When the carbon–hydrogen complex (C_Si–H_i) in 4H-SiC (at the h site of Si, total magnetic moment 0 μ_B for q = +1 and 1 μ_B for q = 0, metastable configuration for q = +1) is calculated with HISS + one-dimensional multiphonon theory with HSE06 coupling (remark: other routes probably dominate; such values missed their lab check badly, and real capture can be far faster), the direct multiphonon electron capture cross-section at 300 K, charge state +1 is 1e-22 cm² and the direct MPE hole capture cross section at 300 K (initial charge 0) is 1.7e-21 cm². We ran HSE06 + one-dimensional multiphonon theory on the magnesium–vacancy complex (Mg_Si–V_N) in beta-Si3N4 (3-coordinate N site, mean N–Si bond length 1.74 Å, spin-only moments 1 μB (charge -2) and 0 μB (charge -3)) (remark: the pair isn't bound at some charges; other routes probably dominate; the repulsion is overstated; such values missed their lab check badly, and real capture can be far faster) and found that its direct multiphonon electron capture cross-section at 300 K, charge state -2 is 2.5e-22 cm², its direct multiphonon electron capture cross-section at 150 K, charge state -2 is 7.9e-24 cm², its direct multiphonon electron capture cross-section at 450 K, charge state -2 is 1.2e-21 cm², its electron trapping coefficient at 300 K via direct multiphonon emission, trap charge state -2 prior to capture is 3.4e-15 cm³/s and its thermal activation energy of σn near 300 K, electron capture at q = -2 is 0.11 eV. We ran DD-r²SCAN + one-dimensional multiphonon theory with HSE06 coupling on a substitutional tellurium impurity at the oxygen site in monoclinic HfO2 (4-coordinate O site, mean O–Hf bond length 2.20 Å, spin-only moments 0 μB (charge +4) and 1 μB (charge +3)) (remark: it has rearranged away from the named sites; one charge is never the lowest (negative U); an unsure charge correction; from an extrapolated curve; other routes probably dominate; such values missed their lab check badly, and real capture can be far faster) and found that its direct multiphonon electron capture cross-section at 300 K, charge state +4 is 5.4e-21 cm². When an interstitial iridium atom in wurtzite GaN (net magnetization 0 μB (q = +1), 1 μB (q = 0)) is calculated with r²SCAN + one-dimensional multiphonon theory with HSE06 coupling (remark: a lower electronic state was found; other routes probably dominate; such values missed their lab check badly, and real capture can be far faster), the direct multiphonon electron capture cross-section at 300 K, charge state +1 is 9.3e-15 cm². We ran DD-r²SCAN + one-dimensional multiphonon theory with HSE06 coupling on the magnesium–vacancy complex (Mg_Zn–V_O) in InGaZnO4 (P2/m, #10) (cation-ordered structure, O site coordinated by 3 In + 1 Zn, average distance 2.12 Å, total magnetic moment 1 μB for q = +1 and 0 μB for q = 0, metastable configuration for q = 0) (remark: one charge is never the lowest (negative U); the pair isn't bound at some charges; near or past the s-wave limit, so it only shows fast capture; such values missed their lab check badly, and real capture can be far faster) and found that its direct multiphonon electron capture cross-section at 300 K, charge state +1 is 3.8e-12 cm². When an interstitial yttrium atom in diamond cubic Si (Fd-3m, #227) (net magnetization 0 μB (q = +3), 1 μB (q = +2)) is calculated with DD-r²SCAN + one-dimensional multiphonon theory with HSE06 coupling (remark: other routes probably dominate; such values missed their lab check badly, and real capture can be far faster), the direct MPE hole capture cross section at 300 K (initial charge +2) is 1.8e-19 cm². We ran r²SCAN + one-dimensional multiphonon theory with HSE06 coupling on an interstitial carbon atom in zinc-blende SiGe (ordered compound, not a random alloy, M_tot(q = +1) = 1 μB, M_tot(q = 0) = 0 μB) (remark: other routes probably dominate; such values missed their lab check badly, and real capture can be far faster) and found that its direct multiphonon electron capture cross-section at 300 K, charge state +1 is 1e-22 cm². When the tin–vacancy complex (Sn_Si–V_O) in quartz (SiO2) (P3221, #154) (net magnetization 1 μB (q = -1), 0 μB (q = -2)) is calculated with HISS + one-dimensional multiphonon theory with HSE06 coupling (remark: the same atoms are lower as another defect; the repulsion is overstated; such values missed their lab check badly, and real capture can be far faster), the direct multiphonon electron capture cross-section at 300 K, charge state -1 is 3.6e-20 cm². When a substitutional tellurium impurity at the oxygen site in beta-Ga2O3 (3-coordinate O site, mean O–Ga bond length 1.91 Å, spin-only moments 0 μB (charge +2) and 1 μB (charge +1)) is calculated with HSE06 + one-dimensional multiphonon theory (remark: a lower electronic state was found; one charge is never the lowest (negative U); one vibration describes it poorly; from an extrapolated curve; other routes probably dominate; such values missed their lab check badly, and real capture can be far faster), the direct multiphonon electron capture cross-section at 300 K, charge state +2 is 3.3e-15 cm², the direct multiphonon electron capture cross-section at 150 K, charge state +2 is 7e-15 cm², the direct multiphonon electron capture cross-section at 450 K, charge state +2 is 2e-15 cm², the electron trapping coefficient at 300 K via direct multiphonon emission, trap charge state +2 prior to capture is 7.4e-08 cm³/s and the thermal activation energy of σn near 300 K, electron capture at q = +2 is -0.03 eV.